Formula; System; Theory; Calculated Eg^dir [eV]
antifluorite disodium telluride; uniaxial ε_[001] = -3%, ε⊥ = 0; HSE06@PBE; 2.873